First-principles data

Compound	Symmetry	Theory	G-modulus [GPa]	Young's modulus [GPa]
AlPdCa	Pbcm	DFT (r2SCAN)	31	81
Sn3Pb3Mn10	P-62m	DFT (r2SCAN)	18	47
FeCoSi	P-3m1	DFT (r2SCAN)	124	318
Nb2Ta2Ti	C2/m	DFT (r2SCAN)	40	111